Computed values

InCuFe2S4 in I-42m, -0.75% biaxial strain in the (001) plane by SevenNet-0 (machine-learned potential) -> energy relative to the unstrained structure 0.380 meV atom⁻¹, average of the two in-plane principal stresses (tension taken as positive) -0.405 GPa
Cl4 Cs2 O2 U1 in C2/m, ε_biax = +2.25% in the (001) plane, all other strains zero by GGA-PBEsol -> energy relative to the unstrained structure 2.675 meV atom⁻¹, average of the two in-plane principal stresses (tension taken as positive) 0.621 GPa
Co1 In12 Ni1 in I4/mmm, biaxial ε∥ = -0.75%, (110) plane by r²SCAN (remark: doubtful) -> energy relative to the unstrained structure 0.989 meV atom⁻¹
Co1 Ni1 Pd2 Sb8 in P-1, biaxial ε∥ = -0.75%, (001) plane by SevenNet-0 (machine-learned potential) -> energy relative to the unstrained structure 0.623 meV atom⁻¹, average of the two in-plane principal stresses (tension taken as positive) -0.569 GPa
Gd1 Pd2 Si2 in I4/mmm, -4.5% strain applied along the [001] axis by CHGNet 0.3.0 (machine-learned potential) -> energy relative to the unstrained structure 5.595 meV atom⁻¹, uniaxial tensile stress (negative in compression) -2.458 GPa
C14 YOs2, ε_biax = +3.6% in the (0001) plane, all other strains zero by PET-OMAD-S (machine-learned potential) -> energy relative to the unstrained structure 60.44 meV atom⁻¹, average of the two in-plane principal stresses (tension taken as positive) 14.18 GPa
hexagonal perovskite BaNiO3, biaxial ε∥ = -2%, (0001) plane by GGA-PBEsol (remark: doubtful: two programs disagree under PBEsol) -> energy relative to the unstrained structure 8.252 meV atom⁻¹
Mg2 Se2 Te1 Zn1 in I-4m2, +3.38% shear, axes [100] and [001] by r²SCAN -> energy relative to the unstrained structure 2.292 meV atom⁻¹, shear stress component 0.793 GPa
Al1 Ga1 Sb5 Tl3 in Imm2, biaxial ε∥ = -1.6%, (010) plane by PET-OMat-S (machine-learned potential) -> energy relative to the unstrained structure 4.029 meV atom⁻¹, average of the two in-plane principal stresses (tension taken as positive) -1.144 GPa
L10 FePt in P4/mmm, +3% shear strain between [110] and [001] by MEAM (force field) -> energy relative to the unstrained structure 4.001 meV atom⁻¹, shear stress component 3.209 GPa
O5 Ta2 in Pbam, +1% strain applied along the [100] axis by PET-OMAD-S+D3(BJ) (machine-learned potential) (remark: doubtful: it relaxed to a cell whose proportions differ from the given one's by over 8%) -> energy relative to the unstrained structure 0.101 meV atom⁻¹, uniaxial tensile stress (negative in compression) 0.259 GPa
Fe1 Ni1 Pt6 in P4/mmm, biaxial ε∥ = +1.5%, (001) plane by EAM (force field) -> energy relative to the unstrained structure 4.683 meV atom⁻¹, average of the two in-plane principal stresses (tension taken as positive) 3.514 GPa
Rb2AgBiBr6 in Fm-3m, -2% uniaxial strain along [111] by GGA-PBEsol -> energy relative to the unstrained structure 0.766 meV atom⁻¹, uniaxial tensile stress (negative in compression) -0.332 GPa
SrFe2Se4 in I4/m, +0.8% biaxial strain in the (001) plane by r²SCAN (remark: doubtful) -> energy relative to the unstrained structure 0.551 meV atom⁻¹, average of the two in-plane principal stresses (tension taken as positive) 0.492 GPa
Rb2K2AgAuP2 in Pm, +0.75% biaxial strain in the (010) plane by r²SCAN -> energy relative to the unstrained structure 0.458 meV atom⁻¹, average of the two in-plane principal stresses (tension taken as positive) 0.345 GPa
Si2 Y1 in P6/mmm, +1.12% shear, axes [1-100] and [11-20] by SOGGA (remark: doubtful: the k-mesh, or the interpolation on it, may be too coarse) -> energy relative to the unstrained structure -0.251 meV atom⁻¹, shear stress component -0.273 GPa
tellurantimony (Sb2Te3), +2.25% shear, axes [1-100] and [0001] by PET-MAD-S 1.6+D3(BJ) (machine-learned potential) -> energy relative to the unstrained structure 1.012 meV atom⁻¹, shear stress component 0.424 GPa
Pd1 Sb3 Sc2 in P-4m2, biaxial ε∥ = -0.75%, (001) plane by SevenNet-l3i5 (machine-learned potential) (remark: doubtful: it relaxed to a cell whose proportions differ from the given one's by over 8%) -> energy relative to the unstrained structure 1.156 meV atom⁻¹, average of the two in-plane principal stresses (tension taken as positive) -1.099 GPa
Ba1 Bi4 O12 Sr1 in C2/m, biaxial ε∥ = -0.8%, (001) plane by r²SCAN -> energy relative to the unstrained structure 0.806 meV atom⁻¹, average of the two in-plane principal stresses (tension taken as positive) -0.777 GPa
As3 Cd2 P1 Pb1 Sn1 in P1, biaxial ε∥ = +1%, (001) plane by GGA-PBEsol -> energy relative to the unstrained structure 1.009 meV atom⁻¹, average of the two in-plane principal stresses (tension taken as positive) 0.626 GPa
Pb3Ge5Se2Te6 in Cm, -0.5% uniaxial strain along [100] by GGA-PBEsol -> energy relative to the unstrained structure 0.091 meV atom⁻¹, uniaxial tensile stress (negative in compression) -0.203 GPa
Cd6 S2 Se1 Te3 in P3m1, +1% strain applied along the [0001] axis by GGA-PBEsol -> energy relative to the unstrained structure 0.473 meV atom⁻¹, uniaxial tensile stress (negative in compression) 0.557 GPa
Al1 Ni1 Ru2 in Fm-3m, biaxial ε∥ = -0.5%, (001) plane by PET-OMat-S (machine-learned potential) -> energy relative to the unstrained structure 0.277 meV atom⁻¹, average of the two in-plane principal stresses (tension taken as positive) -0.692 GPa
V2W2Mo3 in C2/m, -2.25% biaxial strain in the (001) plane, other dimensions held by PET-OMAD-S (machine-learned potential) -> energy relative to the unstrained structure 27.76 meV atom⁻¹, average of the two in-plane principal stresses (tension taken as positive) -14.05 GPa
As2 B5 N3 in Cm, biaxial ε∥ = -2%, (001) plane by GFN1-xTB (tight binding) -> energy relative to the unstrained structure 12.23 meV atom⁻¹, average of the two in-plane principal stresses (tension taken as positive) -11.74 GPa
C2 Cu1 N3 in Cmcm, -2% strain applied along the [001] axis by r2SCAN+D3(BJ) -> energy relative to the unstrained structure 1.145 meV atom⁻¹, uniaxial tensile stress (negative in compression) -1.240 GPa
Ni1 Pt1 in Amm2, -0.5% strain applied along the [001] axis by MEAM (force field) -> energy relative to the unstrained structure 0.226 meV atom⁻¹, uniaxial tensile stress (negative in compression) -1.113 GPa
SrPtF6 in Fm-3m, +1.5% biaxial strain in the (001) plane by LDA -> energy relative to the unstrained structure 4.571 meV atom⁻¹, average of the two in-plane principal stresses (tension taken as positive) 2.395 GPa
Si2 Ti1 W1 in Pmn21, ε_biax = -3.6% in the (010) plane, all other strains zero by PET-MAD-S 1.6 (machine-learned potential) (remark: doubtful: it relaxed to a cell whose proportions differ from the given one's by over 8%) -> energy relative to the unstrained structure 56.36 meV atom⁻¹, average of the two in-plane principal stresses (tension taken as positive) -19.11 GPa
Al1 Ga1 In2 N4 in Amm2, +0.5% strain applied along the [100] axis by revTPSS -> energy relative to the unstrained structure 0.153 meV atom⁻¹, uniaxial tensile stress (negative in compression) 0.971 GPa
In2 S5 Zn2 in R3m, biaxial ε∥ = -2.25%, (11-20) plane by r2SCAN+D3(BJ) -> energy relative to the unstrained structure 7.451 meV atom⁻¹, average of the two in-plane principal stresses (tension taken as positive) -2.328 GPa
As1 Be1 Na1 in P63/mmc, biaxial ε∥ = +2%, (10-10) plane by GGA-PBEsol -> energy relative to the unstrained structure 4.247 meV atom⁻¹, average of the two in-plane principal stresses (tension taken as positive) 2.030 GPa